intermetallic Hf$_4$PdAg [P4/mmm] / r2SCAN / spread of the superconducting gap over the Fermi surface in r2SCAN 152 % / coherence length without defects in r2SCAN 326 nm / London penetration depth without defects in r2SCAN 67 nm / product of λ and the phonons' mean square energy in r2SCAN 73 meV² / logarithmic mean energy of the phonons that couple in r2SCAN 9.6 meV
indium zirconium nitride (InZr$_3$N$_2$) [P6$_3$/mmc] / r2SCAN / spread of the superconducting gap over the Fermi surface in r2SCAN 63 % / coherence length without defects in r2SCAN 36 nm / London penetration depth without defects in r2SCAN 96 nm / product of λ and the phonons' mean square energy in r2SCAN 730 meV² / logarithmic mean energy of the phonons that couple in r2SCAN 24.2 meV / depairing current density without defects 30 MA/cm²
niobium nitride (Nb$_2$N) [P$\bar{3}$m1] / r2SCAN / spread of the superconducting gap over the Fermi surface in r2SCAN 52 % / coherence length without defects in r2SCAN 195 nm / London penetration depth without defects in r2SCAN 42 nm / product of λ and the phonons' mean square energy in r2SCAN 663 meV² / logarithmic mean energy of the phonons that couple 25.3 meV
intermetallic TiCu$_4$Ag [F$\bar{4}$3m] / r2SCAN / spread of the superconducting gap over the Fermi surface in r2SCAN 42 % / coherence length without defects in r2SCAN 53 nm / London penetration depth without defects in r2SCAN 69 nm / product of λ and the phonons' mean square energy in r2SCAN 235 meV² / logarithmic mean energy of the phonons that couple in r2SCAN 17.2 meV
lanthanum molybdenum germanide (LaMoGe$_3$) [P6$_3$/mmc] / r2SCAN / spread of the superconducting gap over the Fermi surface in r2SCAN 119 % / coherence length without defects in r2SCAN 51 nm / London penetration depth without defects in r2SCAN 106 nm / product of λ and the phonons' mean square energy in r2SCAN 123 meV² / logarithmic mean energy of the phonons that couple in r2SCAN 4.8 meV
magnesium zirconium nitride (MgZr$_5$N$_6$) [C2/m] / r2SCAN / spread of the superconducting gap over the Fermi surface in r2SCAN 41 % / coherence length without defects in r2SCAN 95 nm / London penetration depth without defects in r2SCAN 44 nm / product of λ and the phonons' mean square energy in r2SCAN 1089 meV² / logarithmic mean energy of the phonons that couple in r2SCAN 32.8 meV / depairing current density without defects 54 MA/cm²
ordered Hf$_{1.5}$Zr$_{0.5}$N [C2/m] / r2SCAN / spread of the superconducting gap over the Fermi surface in r2SCAN 43 % / coherence length without defects 96 nm / London penetration depth without defects in r2SCAN 73 nm / product of λ and the phonons' mean square energy in r2SCAN 445 meV² / logarithmic mean energy of the phonons that couple in r2SCAN 18.4 meV
AsSc$_3$Se$_2$ [P$\bar{3}$m1] / r2SCAN / spread of the superconducting gap over the Fermi surface in r2SCAN 64 % / coherence length without defects in r2SCAN 506 nm / London penetration depth without defects in r2SCAN 48 nm / product of λ and the phonons' mean square energy in r2SCAN 181 meV² / logarithmic mean energy of the phonons that couple in r2SCAN 17.0 meV